First-principles data

At the r2SCAN level, Cu4Au4Al3 (space group I4/mmm, #139) shows a reflectance at a wavelength of 450 nm of 57 %, a reflectance at a wavelength of 550 nm of 69 %, a reflectance at a wavelength of 633 nm of 78 % and a reflectance at a wavelength of 650 nm of 78 %.
According to r2SCAN, Zr2NiN (space group Cmcm, #63) has a mean imaginary part of the interband dielectric function from 800 to 2500 nm of 28.
According to r2SCAN, BaZnSbF7 (space group P21/c, #14) has a Bader volume averaged over Ba sites of 24.6 Å³, a Bader volume averaged over Zn sites of 8.9 Å³, a Bader volume averaged over Sb sites of 15.9 Å³ and a Bader volume averaged over F sites of 13.9 Å³.
According to HSE06, CsCaCrF6 (space group Imma, #74) has a calculated E_g^dir of 5.41 eV.
At the r2SCAN level, CaCu5Si2 (space group Immm, #71) (remark: metallic, and in good metals electrons carry most of the heat) shows a B/G ratio of 2.28, a speed of sound (longitudinal) of 5.27 km s⁻¹, a shear-wave speed c_s of 2.78 km s⁻¹, an average elastic wave velocity v_m of 3.10 km s⁻¹, a Θ_D of 377 K and a minimum lattice thermal conductivity of 1.0 W m-1 K-1.
At the r2SCAN level, LaFe2GeP (space group I4mm) shows a closest Fe–P contact distance of 2.30 Å, a closest Fe–Ge contact distance of 2.41 Å and a closest La–P contact distance of 3.19 Å.
According to r2SCAN, La2Rh7 (space group P63/mmc) has a DOS at the Fermi level of 0.96 per eV per atom.
At the r2SCAN level, CaAcReO6 (space group P312, #149) shows a 6d orbital population per Ac atom (occupied states) of 0.9, an occupied Ac 6d band centre relative to the VBM of -2.58 eV, a 5f orbital population per Ac atom (occupied states) of 0.4, an occupied Ac 5f band centre relative to the VBM of -1.89 eV, a 5d orbital population per Re atom (occupied states) of 3.8 and an occupied Re 5d band centre relative to the VBM of -4.65 eV.
At the r2SCAN level, ordered Ba0.2Sr0.8Tl (space group P4/mmm, #123) shows an E above hull of 0.0 meV atom⁻¹, a cohesive energy of 2.49 eV per atom, a theoretical density of 7.14 g cm⁻³ and a ΔE_f with SOC of -0.581 eV per atom.
At the r2SCAN level, Ba2CaWN4 (space group Fddd, #70) shows a calcium electric field gradient (V_zz) of 3.10 ×10²¹ V/m², a (V_xx − V_yy)/V_zz at the Ca site of 0.75, a magnitude of the Ca quadrupole coupling constant of 3.06 MHz, a max. NQR freq. (Ca) of 0.616 MHz, a tungsten electric field gradient (V_zz) of -5.91 ×10²¹ V/m² and a (V_xx − V_yy)/V_zz at the W site of 0.57.
According to r2SCAN+U shifted to the HSE06 gap, Fe10O11F9 (space group Pm, #6) has a refractive index at 589 nm for light polarized along b of 2.64, an index of refraction at 589 nm along a principal axis tilted 41° from a of 2.05 and a n(589 nm) at 43° from c of 3.39.
At the r2SCAN level, HfNi5P (space group P4/mmm, #123) shows a partial DOS of Hf 5d states at E_F per eV and Hf atom of 0.34, a partial DOS of Ni 3d states at E_F per eV and Ni atom of 0.47 and a partial DOS of P 3p states at E_F per eV and P atom of 0.40.
According to r2SCAN, Fe4Zn5 (space group I4/mmm) has a DOS at the Fermi level of 0.40 per eV per atom.
At the HSE06 level, Li3FeV(P2O7)2 (space group P1, #1) shows a calculated E_gap of 2.20 eV.
At the r2SCAN level, Sr2Si5N8 (space group Pmn21) shows a K_0 of 169 GPa.
According to r2SCAN, Y16Ru5In14 (space group P2/m, #10) has a J_s of 0.002 T and a spin polarization of the density of states at the Fermi level of 0.0 %.
At the r2SCAN level, YAgIn6 (space group Cmmm, #65) shows a 5p orbital population per In atom (occupied states) of 1.9 and an occupied In 5p band centre relative to E_F of -3.30 eV.
At the r2SCAN level, HfNbSi2 (space group Pmc21) shows an ε_2 at 0.5 eV excluding the intraband (Drude) term of 81, an ε_2 at 0.75 eV excluding the intraband (Drude) term of 40, an ε_2 at 1 eV excluding the intraband (Drude) term of 24, an ε_2 at 1.25 eV excluding the intraband (Drude) term of 25, an ε_2 at 1.5 eV excluding the intraband (Drude) term of 26 and an ε_2 at 2 eV excluding the intraband (Drude) term of 18.
According to r2SCAN, Y3Sc3IrTe2 (space group P-62m, #189) has a DOS at E_F with SOC of 0.81 per eV per atom.
At the r2SCAN level, Ta8VGa2 (space group C2/m, #12) shows a resistivity × MFP, worst axis of 20.6 ×10⁻¹⁶ Ω m².
According to r2SCAN, La2Au3Zn4Ge (space group P-4m2, #115) has a closest Au–Zn contact distance of 2.53 Å, a closest Zn–Ge contact distance of 2.59 Å and a closest La–Zn contact distance of 3.35 Å.
According to r2SCAN+rVV10, TlAgPuTe3 (space group Cmcm, #63) has a calculated E_g^dir of 0.34 eV and a calculated E_g^SOC of 0.20 eV.
According to r2SCAN+rVV10, Na4La3BiS8 (space group R-3m, #166) has a magnitude of the Bi quadrupole coupling constant of 27.4 MHz and a max. NQR freq. (Bi) of 4.57 MHz.
According to r2SCAN, Sr2Ca6RhAg (space group Fm-3m) has a mean imaginary part of the interband dielectric function from 800 to 2500 nm of 25.
At the r2SCAN level, Y2NbRu5Si2 (space group P4/mbm) shows a formation energy per atom of -0.70 eV per atom.
According to r2SCAN+rVV10, La(H2PO2)3·H2O (space group P-1) has an in-plane electron effective mass of 5.7 m₀, an n-type DOS effective mass of 3.8 m₀, a N_C (300 K) of 1.8e+20 cm^-3, an energy difference between the first and second conduction bands of 0.03 eV, an effective mass of holes of 27 m₀ and a hole mass m_h along the layers of 32 m₀.
According to r2SCAN + spin-orbit coupling, Li2Ti2CoRhSn2 (space group P-4m2) has a spin-splitting energy ΔE (VB) of 0.00 meV and a conduction-band spin splitting of 0.00 meV.
According to r2SCAN, Mg4In3Bi (space group Pmma, #51) has a C44 of 7.1 GPa, a C55 of 9.2 GPa and a C66 of 8.0 GPa.
According to r2SCAN, NaAuS4O14 (space group P21/c, #14) has a splitting of the top two valence bands of 0.00 eV.
According to r2SCAN, Cu3V4Se8 (space group Cm) has a free-carrier plasma frequency of 0.69 eV, a r.m.s. Fermi speed of 1.50 ×10⁵ m/s, a product of resistivity and mean free path of 179 ×10⁻¹⁶ Ω m², a smallest intraband plasma frequency of 0.55 eV, a maximum plasma energy ħω_p of 0.83 eV and a ρλ along the most favorable axis of 130 ×10⁻¹⁶ Ω m².
According to r2SCAN, ZrTi2In (space group P4/mmm, #123) has an average partial charge on zirconium by Bader partitioning of 0.53 e, an average partial charge on titanium by Bader partitioning of 0.53 e and an average partial charge on indium by Bader partitioning of -1.59 e.
According to r2SCAN, AgIn4Bi (space group C2/m, #12) has a free-carrier plasma frequency of 5.05 eV, a r.m.s. Fermi speed of 8.27 ×10⁵ m/s, a product of resistivity and mean free path of 17.4 ×10⁻¹⁶ Ω m², a smallest intraband plasma frequency of 4.01 eV, a maximum plasma energy ħω_p of 5.96 eV and a ρλ along the most favorable axis of 13.7 ×10⁻¹⁶ Ω m².